Calculated properties

At the r2SCAN level, magnesium titanium phosphate (01-12) (R-3, #148) shows an ionization potential (IP) of 8.10 eV.
At the r2SCAN level, the (011) surface of Rb3VO4 (Pnma) shows an ionization potential (IP) of 3.98 eV.
According to r2SCAN+rVV10, GeSeS (001) (P2_1/c, #14) has an ionization potential (IP) of 6.24 eV.
According to r2SCAN, the (010) surface of PbSiO3 (P2/c) has an ionization potential (IP) of 6.31 eV.